quartz (O2Si) (P3221, #154), As-H pair (As_Si–H_i), charge 0, C1 symmetry, local vibrational mode: the 4th highest of 4, in a phonon gap | r²SCAN (remark: may lie within the host's longitudinal optical band) | angle of the motion from the c axis (for the defect's H) 73 degrees